First-principles data

Formula  Case  Theory  Remark  Result
near-interface oxygen vacancy in a-SiO₂/a-InGaZnO₄, structural model 2  0.5 Å deep in a-InGaZnO₄ from interface 2, bonded to 2 In and 1 Si, for EF at the valence band edge of a-InGaZnO₄ and O₂ molecules as the reservoir  r2SCAN  one site in one model; the defect moves or rebonds away from this site; not converged with the cell's size; a lower structure may be missing; not checked against measurements  ΔHf (q = +2) 0.49 eV
Ti(cyclo[CCHCHCHCH])Cp adsorbed on Si-terminated C54-TiSi2(111)  -  RPBE//rev-vdW-DF2  the same calculation in rev-vdW-DF2 missed its lab check  formation energy relative to Ti(s), CH₄(g) and H₂(g) 11.69 eV
interstitial H near the interface of amorphous Al2O3 on amorphous InGaZnO4  4.5 Å into the amorphous InGaZnO4 from interface 1, bonded to 1 O at charge +1, bonded to 1 Ga at charge -1, Fermi level at the VBM of amorphous InGaZnO4, against H2 molecules  HSE06  one site in one model; its depth differs with its charge; not checked against measurements  ΔHf (q = +1) -3.25 eV
acac adsorbed on Al/Ni-terminated NiAl(110) precovered with 12.8 Al per nm²  0.94 nm² cell, acac: acetylacetonate  RPBE//rev-vdW-DF2  the same calculation in rev-vdW-DF2 missed its lab check on clean surfaces; the surface itself rearranges  formation energy relative to CH₄(g), H₂O(g) and H₂(g) 5.44 eV; ΔE_ads relative to the clean surface (positive = weaker adsorption) -0.38 eV
adsorbed MoN(PF₃)₃ on β-phase Mo₂N(001) with a mixed Mo–N termination  -  rev-vdW-DF2  this method missed its lab check; the program warned about an electronic state  formation energy E_f with respect to solid molybdenum and gaseous HF, PH₃, NH₃ and H₂ -7.28 eV
Ru(CH2)Cp(CO)2 adsorbed on Ru(0001)  -  rev-vdW-DF2  this method missed its lab check; some starts fell apart, so it may be short-lived  E_f (vs. Ru(s), CH₄(g), H₂O(g), H₂(g)) 7.62 eV
CCHCH(O)CH₂CC on W(110)  -  optB88-vdW//rev-vdW-DF2  the same calculation in rev-vdW-DF2 missed its lab check  formation energy relative to CH₄(g), H₂O(g) and H₂(g) 3.35 eV
interstitial O in amorphous In-Ga oxide (In:Ga = 2:1)  at a site where it rests at charge 0 as a peroxide ion, with O bonded to In at 2.14 Å, In at 2.15 Å, and O bonded to In at 2.27 Å, In at 2.28 Å, In at 2.63 Å, Fermi level at the conduction band minimum, against ½O2  r2SCAN  a learned potential made the glass; not checked against measurements, and a related check on crystals missed; one site in one model; includes a lasting rearrangement of the glass  charged-state formation energy (q = 0) 0.42 eV
Co(cyclo[CCHCHCHCH]) adsorbed on Co/Si-terminated CoSi(100)  -  optB88-vdW//rev-vdW-DF2  the same calculation in rev-vdW-DF2 missed its lab check  formation energy relative to Co(s), CH₄(g) and H₂(g) 5.16 eV
O interstitial in amorphous InGaZnO₄  at a site where it rests at charge 0 as a peroxide ion, with O bonded to In at 2.12 Å, In at 2.16 Å, and O bonded to In at 2.11 Å, Fermi level at the conduction band minimum, against ½O2  r2SCAN  a learned potential made the glass; not checked against measurements, and a related check on crystals missed; a single hole may be bound too weakly; one site in one model  charged-state formation energy (q = -1) -0.26 eV
CH2 adsorbed on Si-terminated TaSi2(10-12)  -  RPBE//rev-vdW-DF2  the same calculation in rev-vdW-DF2 missed its lab check; the surface itself rearranges  formation energy relative to CH₄(g) and H₂(g) 1.04 eV
F interstitial in amorphous In-Zn-O (In:Zn = 2:1)  fluoride site at q = -1, F–In bond lengths 2.15 and 2.29 Å, Fermi level at the CBM, referenced to ½F₂  DD-PBE0  a learned potential made the glass; not checked against measurements; one site in one model  charged-state formation energy (q = -1) -3.50 eV
substitutional chlorine impurity (Cl_O) in an amorphous oxide of Ga and Zn in the atomic ratio 1:1  O site originally coordinated by two Ga (1.84, 1.86 Å) and one Zn (1.94 Å), Fermi level at the CBM, referenced to ½Cl₂ and ½O₂  DD-PBE0  a learned potential made the glass; not checked against measurements; one site in one model  charged-state formation energy (q = +1) 3.06 eV
cyclo-CH₂CH₂CH₂CH₂CH adsorbed on Mo(110)  -  rev-vdW-DF2  this method missed its lab check  formation energy relative to CH₄(g) and H₂(g) 2.90 eV
CH₃CH₂CHC on Ni(111)  -  RPBE//rev-vdW-DF2  the same calculation in rev-vdW-DF2 missed its lab check  formation energy relative to CH₄(g) and H₂(g) 4.29 eV
N on O's site in amorphous In-Ga-Zn oxide (In:Ga:Zn = 3:1:2)  at an O site originally bonded to In at 2.08 Å, In at 2.16 Å, In at 2.20 Å, In at 2.28 Å, Fermi level at the conduction band minimum, against ½N2 and ½O2  r2SCAN  a learned potential made the glass; not checked against measurements, and a related check on crystals missed; a single hole may be bound too weakly; one site in one model  charged-state formation energy (q = 0) 4.75 eV